Simulation summary

At the DFT (r2SCAN) level, tetragonal GaInS2 (I4/mcm, no. 140) shows a calculated direct band gap of 0.289 eV.
According to DFT-PBEsol, orthorhombic Al2In3P4As (Imm2, no. 44) has a calculated direct band gap of 1.121 eV.
According to HSE12, tetragonal Cd2SSe (P-4m2, no. 115) has a calculated direct band gap of 2.007 eV.
At the DFT (LDA) level, tetragonal LiCsSe (P4/nmm, no. 129) shows a calculated direct band gap of 2.144 eV.
According to SCAN, Y2ScInN4 (P4mm) (+2% biaxial strain in the (001) plane, other dimensions held) has a calculated direct band gap of 0.904 eV.
According to hybrid DFT (HSE06), FrKI2 (R-3m) (+3% biaxial strain in the (0001) plane) has a calculated direct band gap of 4.478 eV.
According to r2SCANh, monoclinic Cd4SSe3 (Pm, no. 6) ((001)-plane biaxial strain: -0.8%) has a calculated direct band gap of 1.715 eV.
According to DFT-PBEsol, PdPbF6 (R-3) (-2% biaxial strain in the (0001) plane) has a calculated direct band gap of 1.857 eV.